Computed values

A surface O atom (bonded to 3 Zn, and to Ga of the adsorbate; 1.6 Å below the adsorbate-free surface's top heavy atom) beside reacted GaMe3 (split into C2H6Ga (on F and O) and CH3 (on Zn)) on fluorinated wurtzite ZnO(10-10) (F coverage 11.9 nm⁻²) (coverage 0.75 per nm²) was studied in r2SCAN+rVV10 (remark: the surface is metastable, as it has a lower form; other products may be lower), where its O-Zn bond length (min) equals 1.92 Å, its d_max(O–Zn) equals 2.02 Å and its O–Ga(ads) bond length equals 2.03 Å.